With DFT-LDA, we obtain for Bi4 Sb1 Y5 (space group Immm) a calculated bandgap of 0.00 eV.
Calculations on Cu2 Se2 Sr1 (space group P-3m1) with HISS yield a calculated bandgap of 2.18 eV.
Calculations on Mn4GaGe (space group Cmcm) with HISS yield a calculated bandgap of 0.00 eV.
Calculations on the (010) surface of Ag5 Al1 La6 (space group Cmmm) (film thickness 8.0 Å) with HSE06 hybrid DFT yield a calculated bandgap of 0.00 eV.
With optPBE-vdW, we obtain for Hg1 Se6 Sn5 (space group C2/m) a calculated bandgap of 0.00 eV.
Calculations on the (100) surface of Au1 Co1 Cu4 Sn6 (space group C2/m) (film thickness 18.7 Å) with HSE12 yield a calculated bandgap of 0.00 eV.
With HISS, we obtain for alpha-TiAu a calculated bandgap of 0.00 eV.
Calculations on ScFeSi (space group P4/nmm) with HSE06 hybrid DFT yield a calculated bandgap of 0.00 eV.
With HSE06 hybrid DFT, we obtain for a sheet of Co3 Ni1 O8 (space group R-3m) (1 ML) (remark: doubtful) a calculated bandgap of 2.62 eV.
Calculations on Fe2 Ga3 Ir4 Pd2 Ti4 Zn1 (space group Fmm2) with HISS yield a calculated bandgap of 0.00 eV.
Calculations on As1 O8 V1 Y2 (space group I-4m2) with HSE06 hybrid DFT yield a calculated bandgap of 5.16 eV.
With HSE06 hybrid DFT, we obtain for the (010) surface of In2 O8 Sn1 Te1 (space group Cmmm) (film thickness 7.0 Å) a calculated bandgap of 3.09 eV.
Calculations on the (100) surface of ordered Ga0.6Al0.4P (space group Imm2) (film thickness 5.8 Å) with HSE06 hybrid DFT yield a calculated bandgap of 1.12 eV.
With WC, we obtain for Nb2CN (space group P3m1) a calculated bandgap of 0.00 eV.
Calculations on the (100) surface of Cs2MoOF5 (space group I4mm) (12.9 Å film) with HSE06 hybrid DFT yield a calculated bandgap of 3.10 eV.
Calculations on Cu1 Rh1 Si2 Zr1 (space group I-4m2) with SG4 yield a calculated bandgap of 0.00 eV.
Calculations on Al1 As1 Ca2 Ge1 (space group P21/m) with r²SCAN+rVV10 (remark: doubtful: the gap is so narrow that the bands may be crossed or inverted) yield a calculated bandgap of 0.14 eV.
With HSE06 hybrid DFT, we obtain for a (010) film of Ca1 Te3 Y2 (~9 Å thick) a calculated bandgap of 0.00 eV.
In experiments on VB (Cmcm), the band gap is 0 eV (metallic, no gap). Calculations on CrB-type VB (space group Cmcm) with r2SCAN meta-GGA yield a calculated bandgap of 0.00 eV.
With r2SCAN meta-GGA, we obtain for the (100) surface of CdHg2S3 (space group Cmc21) (18.6 Å film) a calculated bandgap of 1.03 eV.
With HSE06+D3(BJ), we obtain for I1 Ta1 Te4 (space group P-1) a calculated bandgap of 0.70 eV.
Calculations on the (11-20) surface of Au4 Ga1 Sc2 Zn1 (space group R-3m) (film thickness 6.9 Å) with r2SCAN meta-GGA yield a calculated bandgap of 0.00 eV.
With TM, we obtain for ordered Sn0.5Ge0.5Se (space group P21/c) a calculated bandgap of 0.89 eV.
With HSE06 hybrid DFT, we obtain for the (10-10) surface of Ca5 Pb3 Zn1 (space group P63/mcm) (film thickness 8.1 Å) a calculated bandgap of 0.00 eV.
Calculations on ordered HfS1.75Se0.25 (space group Cm) with rev-vdW-DF2 yield a calculated bandgap of 1.05 eV.
With DFT (PBEsol), we obtain for Cs2AgCoCl6 (space group P-3m1) a calculated bandgap of 0.78 eV.
With HSE06 hybrid DFT, we obtain for Fe1 Rh1 S4 (space group P21/c) a calculated bandgap of 0.00 eV.
With HSE06 hybrid DFT, we obtain for ordered Sn0.6Ge0.4 (space group Imma) a calculated bandgap of 0.00 eV.
With HSE03, we obtain for Mn2Fe2Co2SnSi (space group P-4m2) a calculated bandgap of 0.00 eV.
Calculations on the (10-10) surface of N2 O1 Ti6 (space group P-31m) (film thickness 13.4 Å) with HSE06 hybrid DFT yield a calculated bandgap of 0.00 eV.
As measured, bulk Al2 O6 Sr3 (Pa-3) has a band gap of 6.3 eV. With DFT (PBEsol), we obtain for the (101) surface of Al2 O6 Sr3 (space group I4/mmm) (film thickness 7.4 Å) a calculated bandgap of 2.45 eV.
With DFT (PBEsol), we obtain for the (10-10) surface of Ca2 In3 Rh1 (space group P63/mmc) (film thickness 15.3 Å) a calculated bandgap of 0.00 eV.